First-principles data

Formula  Space group  Case  Functional  Remark  Result
Ti-doped t-Hf0.5Zr0.5O2 (P42/nmc, 6.25% Ti on cation sites)  -  film constrained in plane to the (001) net of the polar phase, biaxially strained by -1%, own lowest-energy orientation, alloy modeled by one Hf15Zr15Ti2O64 SQS  r2SCAN+rVV10  -  effective coordination number of O 3.2; mean bond length of O 2.113 Å
pair of neutral Ne and P atoms in vacuum  -  lowest-energy spin-unrestricted solution found  scalar-relativistic CCSD(T)  unlike r2SCAN's  net number of unpaired spins (1.8 Å apart) 1
indium gallium zinc oxide  R3m  vanadium substituting for Ga, best-case growth conditions for incorporation, μ_V = -3.46 eV and μ_Ga = -2.04 eV with the elemental standard states as zero  r2SCAN with HSE06 band edges  not checked against measurements  formation energy with Fermi level at valence band top (charge +2) -3.79 eV; formation energy with Fermi level at valence band top (charge +1) -2.09 eV; formation energy with Fermi level at valence band top (charge 0) 0.56 eV; formation energy with Fermi level in mid gap -0.77 eV
β-Si3N4  P63/m  interstitial Si, charge +1, spin 1/2, about S6 symmetry, nucleus: Si with 6 N at 2.51 to 2.53 Å and 6 Si at 2.84 to 2.85 Å, part of the defect and with the most spin  r2SCAN on HSE06 geometries  -  net spin on the atom (in its Voronoi cell) 0.656 electrons
HCN on the (0001) surface of ruthenium precovered with 7.9 fluorine atoms per nm²  -  simulation cell of 1.02 nm² in the surface plane  rev-vdW-DF2  -  shortest bond from adsorbate C to surface Ru 2.17 Å; shortest bond from adsorbate N to surface Ru 2.02 Å; C-H bond length within the adsorbate 1.10 Å; C-N bond length within the adsorbate 1.29 Å
W3Ni2N  P4132  r2SCAN structure  r2SCAN+SOC  -  ballistic conductance per area (across the (001) plane) 0.180 ×10¹⁵ S/m²; ballistic conductance per area (across the (110) plane) 0.170 ×10¹⁵ S/m²; ballistic conductance per area (across the (111) plane) 0.172 ×10¹⁵ S/m²
the gas-phase reaction HfI4 + SiCl(OSiH3)3 → HfClI3 + SiI(OSiH3)3  -  second reactant: a molecular model of a chloride; surface modeled: silica  PBE0-D3(BJ)//ωB97X-D3(BJ)  not checked against measurements  reaction enthalpy at 298 K 5.1 kJ/mol
non-crystalline SiO2 with 4.1 surface OH groups per square nanometer  -  reaction C11H19O2* + H2O → Hthd + OH* at a full inhibitor layer of 2,2,6,6-tetramethyl-3,5-heptanedione (enol) (bound by Hthd + OH* → C11H19O2* + H2O; 1.4 per nm²), supercell area 1.45 nm², p_gas = 10 Pa  transition-state theory on HSE06-D3(BJ)//r2SCAN+rVV10  r2SCAN+rVV10 missed its lab check on layers' densities and losses; one patch of a glass that a learned potential made; the loss may only thin the layer; the reference surface relaxed to a lower form; the slab has a lower form  log10 of the net rate per site in s⁻¹, ignoring competing reactions (150 °C) -9.9; log10 of the net rate per site in s⁻¹, ignoring competing reactions (250 °C) -8.0; log10 of the net rate per site in s⁻¹, ignoring competing reactions (350 °C) -6.6; log10 of the net rate per site in s⁻¹, ignoring competing reactions (450 °C) -5.7
wurtzite GaN  P63mc  interstitial Au  DD-RSH-CAM  a lower state may be missing; this method missed its lab check  highest stable charge 1 e; lowest stable charge 0.00 e
fluorine on the nitrogen site in freestanding monolayer h-BN  -  -  rev-vdW-DF2  depends on the cell's size; not checked against measurements  formation energy when neutral (from F2 gas and N2 gas) 2.07 eV
AlN (wurtzite), B content 8.33% of cation sites  -  0 GPa, Al44B4N48 quasirandom supercell, single configuration  r2SCAN+rVV10  not checked against measurements  lattice constant a 3.061 Å; lattice constant c 4.906 Å
free-standing (0001) film of 4 cation layers cut from hexagonal (P-3m1) La2O3  -  indexing cell 3.9 × 3.9 × 6.1 Å, surface cell 2×2, H2O coverage per face: 7 per 53 Å²  r2SCAN+rVV10  not checked against measurements; the film left that phase as it relaxed, and what it became depends on the search; the phase may yet survive in DFT  excess energy per surface area (mean of both faces, relative to the crystal and free H2O at 0 K) -1.543 J/m²; energy relative to the bulk hexagonal (P-3m1) phase and free H2O at 0 K -643.2 meV per cation
wurtzite AlN  P63mc  interstitial Cl, in the lowest form on its migration path  GGA-PBEsol  not checked against measurements  lowest principal value of the elastic dipole (positive if it expands the crystal) (charge +1, Fermi level at the valence band top) 9.7 eV; middle principal value of the elastic dipole (positive if it expands the crystal) (charge +1, Fermi level at the valence band top) 15.7 eV; highest principal value of the elastic dipole (positive if it expands the crystal) (charge +1, Fermi level at the valence band top) 34.4 eV
a-InZnO (In:Zn = 1:1)  -  Zn atom (bonded to 4 O; 3.70 Å from the defect) at interstitial H (charge -1; as a hydroxyl; nearest metals Zn at 2.2 Å, Zn at 2.4 Å, In at 2.6 Å, In at 2.6 Å and In at 2.7 Å)  LAK on r2SCAN geometries  such values missed their lab check; a learned potential made the glass; metals trap two of the electrons, and in HSE06 such forms are almost never as stable as charge +1; includes a lasting rearrangement of the glass  quadrupole coupling C_Q of ⁶⁷Zn 12.0 MHz
conversion of adsorbed Ir(CH2CHCH2) and adsorbed oxygen into adsorbed Ir(CH2CHCH) and adsorbed OH on Ir(111)  -  -  harmonic transition-state theory on optB88-vdW//rev-vdW-DF2  the same calculation in rev-vdW-DF2 missed its lab check on barriers  log10 of the forward rate constant in s⁻¹ (200 °C, per site at unit coverages) -1.7; log10 of the forward rate constant in s⁻¹ (300 °C, per site at unit coverages) 0.7; log10 of the forward rate constant in s⁻¹ (400 °C, per site at unit coverages) 2.4; log10 of the backward rate constant in s⁻¹ (300 °C, per site at unit coverages) 6.3
1T-HfS2  P-3m1  Ge on Hf's site  HSE  a charge may not be stable  transition level above valence band (+2/0) 0.10 eV; transition level below conduction band (+2/0) 1.74 eV; transition level above valence band (0/-1) 1.20 eV; transition level below conduction band (0/-1) 0.63 eV; transition level above valence band (-1/-2) 1.25 eV; transition level below conduction band (-1/-2) 0.59 eV
isolated HfO2(111) slab of 5 cation planes built from the cubic P-43m phase  -  at -1.5% biaxial strain, bare, held to its symmetry  r2SCAN+rVV10  not checked against measurements; keeps its phase only while its symmetry is held  surface energy (mean of both faces, relative to the equally strained crystal) 1.35 J/m2; energy relative to the bulk monoclinic (P21/c) phase without strain 527.1 meV per cation; energy above the lowest structure found for this film 6 meV per cation; vacuum level at the polarization's positive face minus that at its negative face -0.08 eV
P segregated at the Σ5 (310)[001] symmetric tilt grain boundary in bcc Mo  -  solute on the most highly compressed Mo site, 0.78 nm² of boundary per solute atom  r²SCAN  this method missed its lab check  segregation energy from a substitutional site in bulk Mo (negative if bound) -0.15 eV
an isolated pair of neutral B and V atoms  -  lowest electronic state found, head-on collision, by centre-of-mass energy  scalar-relativistic PBE0  not checked against measurements  distance of closest approach (at 1000 eV) 0.3082 Å; distance of closest approach (at 3000 eV) 0.1852 Å
a-InGaO (In:Ga = 1:1)  -  Ga atom (bonded to 4 O; 3.97 Å from the defect) at an O vacancy holding two H (charge 0; as two H on metals; the missing O was bonded to 1 In and 2 Ga; nearest metals Ga at 1.9 Å, Ga at 2.0 Å, In at 2.2 Å, In at 3.2 Å and Ga at 3.2 Å)  r²SCAN  not checked against measurements; a learned potential made the glass; with the core hole its sign may differ  initial-state Ga 1s binding-energy shift (relative to its element's mean in the defect-free film) -0.04 eV; initial-state Ga 1s binding-energy shift (relative to the same atom without the defect) 0.02 eV
decomposition of SiHCH3* into CH3* + SiH* on the Si-terminated (021) facet of TiSi2 in the C49 structure (cell axes a < c < b)  -  -  rev-vdW-DF2  this method missed its lab check  activation barrier from the adsorbed reactant 1.17 eV
SiO2 on (001) silicon (model 2)  -  Si atom (bonded to 3 O at 1.62 to 1.64 Å and 1 Si at 2.41 Å; 0.2 Å into the Si from the interface) in a stack  HSE  one small model of the interface  intrinsic-atomic-orbital (IAO) charge of Si (ground state) 1.45 e
Au on Mo's site in free-standing monolayer 2H-MoS2  -  -  r2SCAN+rVV10+SOC  such values missed their lab check  transition level above valence band (0/-1) 1.27 eV; transition level below conduction band (0/-1) 0.46 eV; transition level relative to the vacuum level (0/-1) -4.86 eV; transition level above valence band (-1/-2) 2.24 eV; transition level below conduction band (-1/-2) -0.51 eV; transition level relative to the vacuum level (-1/-2) -3.88 eV
CH3CHNCH3 adsorbed on Si-terminated MnP-type RhSi(011) (axes b < a < c)  -  -  detailed balance with unit sticking on RPBE//rev-vdW-DF2  the same calculation in rev-vdW-DF2 missed its lab check on binding energies  log10 of the desorption rate constant in s⁻¹ (200 °C) 11.3; log10 of the desorption rate constant in s⁻¹ (300 °C) 12.2; log10 of the desorption rate constant in s⁻¹ (400 °C) 12.9